{"compound": "Pb6SeTe5", "space_group": "P-3m1, #164", "system": "(10-10) face, 3.9 Å thick layer", "method": "HSE06@PBE", "ionization potential (IP) [eV]": 4.8}
{"compound": "CdZnNCl", "space_group": "R3m, #160", "system": "(11-20) face, 3.5 Å thick layer", "method": "DFT (PBEsol)", "ionization potential (IP) [eV]": 5.7}
{"compound": "wurtzite GaSb", "space_group": "P63mc, #186", "system": "(10-10) face, 7.6 Å thick layer", "method": "DFT (PBE)", "ionization potential (IP) [eV]": 4.6, "experimental value": "GaSb (F-43m): ionisation energy 4.8 eV (photoemission threshold)"}
{"compound": "ScSbSeTe2", "space_group": "R3m", "system": "sheet, 2 layers", "method": "DFT-LDA", "remark": "doubtful", "ionization potential (IP) [eV]": 4.3}